According to r²SCAN+rVV10 with HSE06 band edges, a vertical MoSeTe/MoTeS heterostructure of monolayers (remark: unreliable, as it has next to no gap; this method failed a lab check: barrier for holes) has a VBO (MoTeS relative to MoSeTe) of -1.091 eV.
According to r²SCAN+rVV10 with HSE06 band edges, a vertical WSTe/molybdenum disulfide heterostructure of monolayers (remark: this method failed a lab check: barrier for holes) has a VBO (MoS2 relative to WSTe) of -1.529 eV.
According to r²SCAN+rVV10 with HSE06 band edges, a vertical tin diselenide/tin monosulfide heterostructure of monolayers (remark: unreliable, as it has next to no gap; this method failed a lab check: barrier for holes) has a VBO (SnS relative to SnSe2) of 0.817 eV.
At the r²SCAN+rVV10 with HSE06 band edges level, a vertical tin monosulfide/molybdenum ditelluride heterostructure of monolayers (remark: this method failed a lab check: barrier for holes) shows a VBO (MoTe2 relative to SnS) of 0.017 eV.